Calculated properties

1. Ge3Mo4Si5 (P4/nmm), compare: mixture: PBEsol against the same mixture relaxed again E(compound) − E(competing-phase mixture) in PBEsol 2 meV atom⁻¹
2. CGaSnTi2 (R3m), compare: mixture: PBEsol against the same mixture relaxed again E(compound) − E(competing-phase mixture) in PBEsol 26 meV atom⁻¹
3. MgIn2O4 (P4122), compare: mixture: PBEsol against the same mixture relaxed again E(compound) − E(competing-phase mixture) in PBEsol 26 meV atom⁻¹
4. Zr2Ni2Sn (P4/mbm), compare: mixture: PBEsol against the same mixture E(compound) − E(competing-phase mixture) in PBEsol 14 meV atom⁻¹
5. MnN2Zn (P3m1), compare: mixture: PBEsol against the same mixture relaxed again E(compound) − E(competing-phase mixture) in PBEsol 19 meV atom⁻¹
6. Hf15SiTaTi47 (Pm), compare: mixture: PBEsol against the same mixture relaxed again E(compound) − E(competing-phase mixture) in PBEsol 51 meV atom⁻¹
7. Ca5Te3 (I4/mmm), compare: mixture: PBEsol against the same mixture relaxed again E(compound) − E(competing-phase mixture) in PBEsol 91 meV atom⁻¹
8. NiTe3 (P-3m1), compare: mixture: PBEsol against the same mixture relaxed again E(compound) − E(competing-phase mixture) in PBEsol 59 meV atom⁻¹
9. Ca2N2Sr (C2/m), compare: mixture: PBEsol against the same mixture relaxed again E(compound) − E(competing-phase mixture) in PBEsol 34 meV atom⁻¹
10. CoHf2 (Fd-3m), compare: mixture: PBEsol against the same mixture relaxed again E(compound) − E(competing-phase mixture) in PBEsol -32 meV atom⁻¹
11. Hf4Sc18Zn41 (P3), compare: mixture: PBEsol against the same mixture relaxed again E(compound) − E(competing-phase mixture) in PBEsol 24 meV atom⁻¹
12. C32Ti31Tm (C2/m), compare: mixture: PBEsol against the same mixture relaxed again E(compound) − E(competing-phase mixture) in PBEsol 24 meV atom⁻¹
13. As4Ga2GeZn (I-4), compare: mixture: PBEsol against the same mixture relaxed again E(compound) − E(competing-phase mixture) in PBEsol 6 meV atom⁻¹